β1-Cu3Al (space group Fm-3m), Co substituting for Al, 1 in 8 | DFT-PBEsol | electronic density of states near the Fermi level (within about 0.4 eV) 0.356 states/eV per atom | degree of spin polarisation around EF -19.89 % | net magnetic moment of the simulation cell (spin only) 0.872 Bohr magnetons | max. atomic spin moment ms 1.134 Bohr magnetons
Ti5Ru6Al (space group Immm, No. 71) | DFT-PBEsol | electronic density of states near the Fermi level (within about 0.4 eV) 0.347 states/eV per atom
Hf2TaS4Se2 (space group P3m1, No. 156), Y replacing Ta (Y_Ta), 1 in 4 | DFT-PBEsol | electronic density of states near the Fermi level (within about 0.4 eV) 0.206 states/eV per atom
NbRh2Zn (space group I4/mmm, No. 139) | r²SCAN+SOC | electronic density of states near the Fermi level (within about 0.4 eV) 0.356 states/eV per atom
Ag5In3 (space group P3m1, No. 156), neutral Ag vacancy (V_Ag) (site 1 of 5), 32-atom cell | WC | electronic density of states near the Fermi level (within about 0.4 eV) 0.327 states/eV per atom
HfZr4N4 (space group I4/m, No. 87) | DFT-PBEsol | electronic density of states near the Fermi level (within about 0.4 eV) 0.397 states/eV per atom
ordered Sn0.3125Ge0.375Si0.3125 (space group P3m1, No. 156), neutral Sn vacancy (V_Sn) (next to 3 Ge and 1 Si), 64-atom cell | DFT (LDA) | electronic density of states near the Fermi level (within about 0.4 eV) 0.159 states/eV per atom
Ba6RhPd2Au (space group R3, No. 146) | DFT-HSE06 | electronic density of states near the Fermi level (within about 0.4 eV) 0.521 states/eV per atom
AuAg12In2Sn (space group P4mm, No. 99), neutral Au self-interstitial (Au_i), 32-atom cell | N12 | electronic density of states near the Fermi level (within about 0.4 eV) 0.279 states/eV per atom
La3RhIn3Sn2 (space group P31m, No. 157), neutral Sn vacancy (V_Sn), 27-atom cell | DFT-r2SCAN | electronic density of states near the Fermi level (within about 0.4 eV) 0.479 states/eV per atom
HfTi4NbN6 (space group P4mm, No. 99), vanadium replacing Hf, 1 in 4 | DFT-HSE06 | electronic density of states near the Fermi level (within about 0.4 eV) 0.309 states/eV per atom
AlB2-type ScB2, O replacing B (O_B), 1 in 16 | vdW-DF3-opt2 | electronic density of states near the Fermi level (within about 0.4 eV) 0.268 states/eV per atom
Sc3HfAl8 (space group Cm, No. 8), neutral Al vacancy (V_Al) (site 4 of 4), 36-atom cell | DFT-PBEsol | electronic density of states near the Fermi level (within about 0.4 eV) 0.604 states/eV per atom
HfNi2Si2 (space group I4/mmm, No. 139), Ga replacing Ni (Ga_Ni), 1 in 10 | DFT-HSE06 | electronic density of states near the Fermi level (within about 0.4 eV) 0.286 states/eV per atom
Hf3Ti2W3C4 (space group P3m1, No. 156) | DFT-HSE06 | electronic density of states near the Fermi level (within about 0.4 eV) 0.552 states/eV per atom
ordered Hf0.25Ti0.75MoC2 (space group P2/m, No. 10), neutral C vacancy (V_C) (site 3 of 3), 32-atom cell | DFT-HSE06 | electronic density of states near the Fermi level (within about 0.4 eV) 0.254 states/eV per atom